Simulation summary

Task: estimate the r2SCAN+rVV10 result for TcRb2I4Cl2 in C2/m, #12.
Answer: EFG V_zz (Cl) 14.2 ×10²¹ V/m², asymmetry parameter η of the Cl EFG tensor 0.03, size of the Cl NMR quadrupolar coupling C_Q 28.0 MHz and frequency of the uppermost Cl NQR line 14.0 MHz

Q: What does r2SCAN meta-GGA give for GaY4SbS9 in Aea2, #41?
A: The EFG V_zz (Ga) is -1.96 ×10²¹ V/m², the asymmetry parameter η of the Ga EFG tensor is 0.55, the size of the Ga NMR quadrupolar coupling C_Q is 8.12 MHz, the frequency of the uppermost Ga NQR line is 4.26 MHz, the EFG V_zz (Sb) is -25.7 ×10²¹ V/m² and the asymmetry parameter η of the Sb EFG tensor is 0.65.

Task: estimate the r2SCAN meta-GGA result for the Ca-Au-Ga compound CaAu4Ga4 in P42/nmc, #137.
Answer: EFG V_zz (Ca) -2.37 ×10²¹ V/m², asymmetry parameter η of the Ca EFG tensor 0.00, size of the Ca NMR quadrupolar coupling C_Q 2.34 MHz, frequency of the uppermost Ca NQR line 0.501 MHz, EFG V_zz (Ga) 2.50 ×10²¹ V/m² and asymmetry parameter η of the Ga EFG tensor 0.70

Q: What does r2SCAN meta-GGA give for the Nb-V-Mo compound NbV6Mo2 in C2/m, #12?
A: The EFG V_zz (Nb) is -5.04 ×10²¹ V/m², the asymmetry parameter η of the Nb EFG tensor is 0.04, the size of the Nb NMR quadrupolar coupling C_Q is 39.0 MHz, the frequency of the uppermost Nb NQR line is 6.50 MHz, the EFG V_zz (Mo) is -2.29 ×10²¹ V/m² and the asymmetry parameter η of the Mo EFG tensor is 0.67.

Q: What does r2SCAN meta-GGA give for Mg2In3VS8 (magnesium indium vanadium sulfide) in R-3m, #166?
A: The EFG V_zz (Mg) is 0.26 ×10²¹ V/m², the asymmetry parameter η of the Mg EFG tensor is 0.40, the size of the Mg NMR quadrupolar coupling C_Q is 1.24 MHz, the frequency of the uppermost Mg NQR line is 0.362 MHz, the EFG V_zz (In) is -3.08 ×10²¹ V/m² and the asymmetry parameter η of the In EFG tensor is 0.30.

Q: What does r2SCAN+U give for TiLuO3 perovskite?
A: The EFG V_zz (Lu) is -19.3 ×10²¹ V/m², the asymmetry parameter η of the Lu EFG tensor is 0.70, the size of the Lu NMR quadrupolar coupling C_Q is 1626 MHz, the frequency of the uppermost Lu NQR line is 330 MHz, the EFG V_zz (Ti) is 7.12 ×10²¹ V/m² and the asymmetry parameter η of the Ti EFG tensor is 0.62.

Task: estimate the r2SCAN meta-GGA result for Y4PNS2 in P2/m.
Answer: EFG V_zz (P) -0.48 ×10²¹ V/m², asymmetry parameter η of the P EFG tensor 0.81, EFG V_zz (N) -0.66 ×10²¹ V/m², asymmetry parameter η of the N EFG tensor 0.08, size of the N NMR quadrupolar coupling C_Q 0.324 MHz and frequency of the uppermost N NQR line 0.249 MHz

Task: estimate the r2SCAN+rVV10 result for C28H32CdN2O4P2S4 in P-1, #2.
Answer: EFG V_zz (P) 4.61 ×10²¹ V/m² and asymmetry parameter η of the P EFG tensor 0.47

Task: estimate the r2SCAN+U result for Fe2V3P6O24Te in P1.
Answer: EFG V_zz (Te) -7.08 ×10²¹ V/m² and asymmetry parameter η of the Te EFG tensor 0.28

Q: What does r2SCAN meta-GGA give for MnSrSbF in P4/nmm, #129?
A: The EFG V_zz (F) is -0.52 ×10²¹ V/m² and the asymmetry parameter η of the F EFG tensor is 0.00.

Q: What does r2SCAN meta-GGA give for the Ca-Ag-Au compound CaAg2Au2 in I4/mmm, #139?
A: The EFG V_zz (Ca) is 2.41 ×10²¹ V/m², the asymmetry parameter η of the Ca EFG tensor is 0.00, the size of the Ca NMR quadrupolar coupling C_Q is 2.37 MHz, the frequency of the uppermost Ca NQR line is 0.509 MHz, the EFG V_zz (Ag) is 2.36 ×10²¹ V/m² and the asymmetry parameter η of the Ag EFG tensor is 0.00.

Task: estimate the r2SCAN+rVV10 result for Y5Mn2Te2 (yttrium manganese telluride) in Cmcm, #63.
Answer: EFG V_zz (Te) 7.32 ×10²¹ V/m² and asymmetry parameter η of the Te EFG tensor 0.68

Q: What does r2SCAN meta-GGA give for the Cu-Zn-Ga compound CuZn3Ga in Cmcm, #63?
A: The EFG V_zz (Cu) is 1.16 ×10²¹ V/m², the asymmetry parameter η of the Cu EFG tensor is 0.78, the size of the Cu NMR quadrupolar coupling C_Q is 6.15 MHz, the frequency of the uppermost Cu NQR line is 3.37 MHz, the EFG V_zz (Ga) is 6.31 ×10²¹ V/m² and the asymmetry parameter η of the Ga EFG tensor is 0.66.

Task: estimate the r2SCAN+U result for SrCa7Co6Fe2O24 in Amm2.
Answer: EFG V_zz (Sr) 2.81 ×10²¹ V/m², asymmetry parameter η of the Sr EFG tensor 0.97, size of the Sr NMR quadrupolar coupling C_Q 20.7 MHz, frequency of the uppermost Sr NQR line 3.17 MHz, EFG V_zz (Fe) 1.62 ×10²¹ V/m² and asymmetry parameter η of the Fe EFG tensor 0.09

Task: estimate the r2SCAN+U result for Tm2CuS2O14Te2 in P-1, #2.
Answer: EFG V_zz (Cu) -18.6 ×10²¹ V/m², asymmetry parameter η of the Cu EFG tensor 0.50, size of the Cu NMR quadrupolar coupling C_Q 99.1 MHz, frequency of the uppermost Cu NQR line 51.5 MHz, EFG V_zz (Te) -49.6 ×10²¹ V/m² and asymmetry parameter η of the Te EFG tensor 0.19

Q: What does r2SCAN+rVV10 give for Fr3Sb2Cl9 in P-3m1, #164?
A: The EFG V_zz (Sb) is -5.74 ×10²¹ V/m², the asymmetry parameter η of the Sb EFG tensor is 0.00, the size of the Sb NMR quadrupolar coupling C_Q is 75.3 MHz and the frequency of the uppermost Sb NQR line is 22.6 MHz.